First-principles data

[r2SCAN+rVV10] C20H10N2 in P-1, under 6 GPa pressure: electron effective mass = 1.83 m0
[HSE03] Ge2H6O2S in Cmcm: electron effective mass = 0.78 m0